DFT results

Na3Cd2SbO6 (space group C2/c), interstitial H | a hydrogen-like model (on r2SCAN's band mass) (remark: a hydrogen-like estimate) | deepest defect level from the nearest band edge (DD-RSH-CAM): 0.04 eV | DD-RSH-CAM donor level of Hi below the conduction band minimum: 0.04 eV
Li4Mg24Zn8Hf3O40 (space group P1), O vacancy | the study of a defect in DD-RSH-CAM (with r2SCAN's lattice and size correction) | deepest defect level from the nearest band edge (DD-RSH-CAM): 0.90 eV
Hf5Sn7O24 (space group Pmmm), interstitial H | the study of a defect in DD-RSH-CAM (with r2SCAN+rVV10's lattice and size correction) | deepest defect level from the nearest band edge (DD-RSH-CAM): 0.17 eV | DD-RSH-CAM donor level of Hi below the conduction band minimum: 0.17 eV | H⁺ interstitial formation energy for EF at the top of the valence band (DD-RSH-CAM, chemical potential set by H2 gas): -3.16 eV